First-principles data

Crystal; Symmetry; Case; Theory; Remark; Result
Al1 Ga1 Ni2; #123; -; GGA-PBEsol; -; "density of states within about 0.2 eV of the Fermi energy 0.429 states/eV per atom; mean carrier speed at the Fermi energy 6.927 10⁵ m/s; isotropically averaged Drude plasma energy 7.183 eV; intraband plasma frequency ωp (E ∥ ab) 7.332 eV; c-axis Drude plasma frequency 6.875 eV; directionally averaged resistivity–mean free path product 7.255 10⁻¹⁶ Ω m²"
ZrRh2Li; P4/mmm; +3.6% shear strain between [110] and [001]; HSE12; -; "density of states within about 0.2 eV of the Fermi energy 0.322 states/eV per atom; mean carrier speed at the Fermi energy 7.110 10⁵ m/s; strain energy per atom 3.817 meV per atom; τ_shear 2.354 GPa"
Ga1 Nb2 Pb1 Sb2; #115; -; GGA-PBEsol; -; "density of states within about 0.2 eV of the Fermi energy 0.392 states/eV per atom; arithmetic mean of the Voigt and Reuss shear moduli 79.03 GPa; Young's modulus E in the Hill approximation 194.8 GPa; elastic stiffness constant C11 196.5 GPa; elastic stiffness constant C12 100.5 GPa; elastic stiffness constant C13 60.24 GPa"
PtNiAl2; Fm-3m; -; r2SCAN+rVV10; -; "density of states within about 0.2 eV of the Fermi energy 0.372 states/eV per atom; mean carrier speed at the Fermi energy 8.248 10⁵ m/s"
molybdenum diarsenide (MoAs2); #12; [001] axis strained uniaxially by +3%; HSE; -; "density of states within about 0.2 eV of the Fermi energy 0.125 states/eV per atom; strain energy per atom 11.47 meV per atom; axial stress under uniaxial loading (tensile positive) 7.623 GPa"
Al3 Li2 Ni1 Y3; #189; lattice fixed to that of Y3NiZn2Al3; HSEsol; doubtful: a missing or small moment may come from starting with too little spin, or none; density of states within about 0.2 eV of the Fermi energy 0.707 states/eV per atom
La1 Pt2 Ti1 Zn1; #119; -; r²SCAN; -; density of states within about 0.2 eV of the Fermi energy 1.022 states/eV per atom
Al4NPAs2; P-42m; -1% biaxial strain in the (001) plane; GGA-PBEsol; -; "density of states within about 0.2 eV of the Fermi energy 0.045 states/eV per atom; strain energy per atom 1.654 meV per atom; mean biaxial stress (tension positive) -1.426 GPa"
GaTiO; P4/nmm; -; OFR2; -; density of states within about 0.2 eV of the Fermi energy 0.458 states/eV per atom
Al1 Gd1 Pd1 Zn2; #44; -; PBEsol+U+SOC; -; "density of states within about 0.2 eV of the Fermi energy 0.541 states/eV per atom; maximum local spin moment 6.892 Bohr magnetons; largest magnitude of the atomic orbital moment μL 0.002 Bohr magnetons"
MgAuAgIn; F-43m; -; MS-B86bl; -; "density of states within about 0.2 eV of the Fermi energy 0.225 states/eV per atom; mean carrier speed at the Fermi energy 13.40 10⁵ m/s"
Al1 B4 P4 Sb1; #44; -; GGA-PBEsol; -; "density of states within about 0.2 eV of the Fermi energy 0.059 states/eV per atom; arithmetic mean of the Voigt and Reuss shear moduli 94.83 GPa; Young's modulus E in the Hill approximation 228.9 GPa; Poisson's ratio (Voigt–Reuss–Hill average) 0.207; empirically predicted hardness HV 14.32 GPa; polycrystalline longitudinal elastic wave velocity vl 8.375 km s⁻¹"